Simulation summary

DFT (r2SCAN) run on LaLuO3 (Pnma) finished: strong optical absorption onset E_onset at 10 μm⁻¹ = 5.126 eV, reflectance R at λ = 589 nm = 13.20 %, index of refraction n for 589 nm light = 2.141, imaginary refractive index (589 nm) = 0.000, index of refraction n for 193 nm light = 2.521, imaginary refractive index (193 nm) = 0.711
DFT-LDA run on Zr3TiN4 (I4/mmm), (100) surface, 4.5 Å film finished: vacuum work function = 2.91 eV
PET-OMat-S+D3(BJ) (machine-learned potential) run on zinc-blende ZnSe (F-43m, No. 216), Ge replacing Zn, 1 in 16 finished: substitution energy = 1.80 eV
BLYP run on SiC2N4 (Pn-3m, No. 224), Ag replacing Si, 1 in 4 finished: total magnetic moment per cell = 0.935 μB, max. atomic spin moment ms = 0.101 μB
DFT (r2SCAN) run on InGa3P2As2(0 1 0) slab (Cm, No. 8), 10.0 Å film finished: mean NN distance = 2.389 Å, slab thickness between the outermost nuclei = 8.537 Å, shortest nearest-neighbor distance = 2.312 Å
DFT (r2SCAN) run on NbW4CN4 (P3m1, No. 156), B replacing N (site 2 of 4), 1 in 16 finished: substitution energy = -1.55 eV
DFT (r2SCAN) run on Y2NO (R-3m, No. 166), Cl replacing N, 1 in 7 finished: substitution energy = 2.95 eV
PBEsol+D3(BJ) run on antiperovskite Na3SeH finished: computed bandgap = 3.11 eV
r²SCAN+SOC run on BaCu2Ga5 (Immm), (010) surface, 10.6 Å film finished: electronic DOS in a window of about ±0.2 eV centered on the Fermi energy = 0.311 states/eV per atom
DFT (r2SCAN) run on BaRh2Zn2(1 0 0) slab (I4/mmm, No. 139), 11.2 Å film finished: vacuum work function = 3.57 eV
DFT (r2SCAN) run on Ba2AgCuTe2F2 (P-4m2, No. 115) finished: computed max. energy gap near EF = 1.775 eV, computed energy gap between occupied and unoccupied states = 1.775 eV
MACE-MPA-0+D3(BJ) (machine-learned potential) run on IrSb2 (P21/c, No. 14) finished: cell volume per atom = 21.9 Å^3/atom
HSE12s run on Pd7ZnAs2Te2 (I4/mmm, No. 139) finished: electronic DOS in a window of about ±0.4 eV centered on the Fermi energy = 0.308 states/eV per atom
SG4 run on Ir5Ge7 (I4mm), neutral Ir-on-Ge antisite (5-fold site), 36-atom cell, Ge-rich (remark: doubtful: it includes the strain energy of another functional's geometry) finished: ΔEf = 4.30 eV
MACE-MPA-0 (machine-learned potential) run on CaCu3Si2Ge2O12 (C2/m) finished: cell volume per atom = 9.3 Å^3/atom
DFT (r2SCAN) run on Sr2Cu2Zn(1 0 0) slab (Immm, No. 71), 8.5 Å film finished: mean NN distance = 2.687 Å, slab thickness between the outermost nuclei = 6.888 Å, shortest nearest-neighbor distance = 2.383 Å
DFT-LDA run on Sc2FeAg(1 1 0) slab (P4/mmm, No. 123), 4.4 Å film (remark: doubtful) finished: electronic DOS in a window of about ±0.2 eV centered on the Fermi energy = 1.511 states/eV per atom
DFT (PBEsol) run on CoAl2TeO8 (Cmmm, No. 65), neutral Co on the Al site, 24-atom cell finished: electronic DOS in a window of about ±0.4 eV centered on the Fermi energy = 0.274 states/eV per atom, spin polarization P close to the Fermi level = -35.88 %, total magnetic moment per cell = 2.001 μB, max. atomic spin moment ms = 0.529 μB
HSE06+D3(BJ) run on HfS2Cl2 (C2/m) finished: strong optical absorption onset E_onset at 10 μm⁻¹ = 4.375 eV, reflectance R at λ = 589 nm = 15.52 %, index of refraction n for 589 nm light = 2.300, imaginary refractive index (589 nm) = 0.000, index of refraction n for 193 nm light = 2.756, imaginary refractive index (193 nm) = 1.356
DFT (PBEsol) run on Ga3Al5N8 (Pm), Mg substituting for Al (site 3 of 4), 1 in 10 (remark: doubtful: the moment doesn't fit the electron count, so bands are partly filled on this k-mesh) finished: total magnetic moment per cell = 0.571 μB, max. atomic spin moment ms = 0.074 μB
HISS+SOC run on CaLaS2(1 1 0) slab (P4/mmm, No. 123), 11.5 Å film finished: electronic DOS in a window of about ±0.2 eV centered on the Fermi energy = 0.279 states/eV per atom
DFT-LDA run on AuSn4 (I41/a) finished: electronic DOS in a window of about ±0.2 eV centered on the Fermi energy = 0.476 states/eV per atom
DFT (r2SCAN) run on Ca2Ru3O8 (P1, No. 1), N replacing O (site 7 of 8), 1 in 16 finished: total magnetic moment per cell = 4.998 μB, max. atomic spin moment ms = 1.320 μB
DFT-LDA run on Se4TeO (C2) finished: E_f = -0.08 eV/atom
BLYP run on InGa5Sb6 (P3m1, No. 156), neutral vacant Ga site (site 5 of 5), 36-atom cell (remark: doubtful: the moment doesn't fit the electron count, so bands are partly filled on this k-mesh) finished: total magnetic moment per cell = 0.557 μB, max. atomic spin moment ms = 0.052 μB
DFT (PBEsol) run on TiMoGe4 (F222, No. 22) finished: electronic DOS in a window of about ±0.4 eV centered on the Fermi energy = 0.487 states/eV per atom
PET-OMAD-S (machine-learned potential) run on TaNb4Ga3 (C2/c), neutral Ta vacancy, 32-atom cell, from the pure elements finished: ΔEf = 2.32 eV
DFT (r2SCAN) run on Ca2Pb4Se3S3 (Pmmm, No. 47) finished: E_f = -1.22 eV/atom
hybrid DFT (HSE06) run on Ga4AsSb3 (P-4m2), Pb substituting for Ga (next to 2 As and 2 Sb), 1 in 16 (remark: doubtful: it includes the strain energy of another functional's geometry) finished: substitution energy = 1.47 eV
r²SCAN+SOC run on Zr2Pd9Al (P4/mmm, No. 123), Ta replacing Zr, 1 in 4 finished: electronic DOS in a window of about ±0.4 eV centered on the Fermi energy = 0.151 states/eV per atom
SCAN run on Mg2SeTe (R-3m), (11-20) surface, 12.1 Å film (remark: doubtful: it includes the strain energy of another functional's geometry) finished: γ_surf = 0.59 J/m^2
DFT (PBEsol) run on SrCaTi2O6 (I-42m, No. 121) finished: cell volume per atom = 11.4 Å^3/atom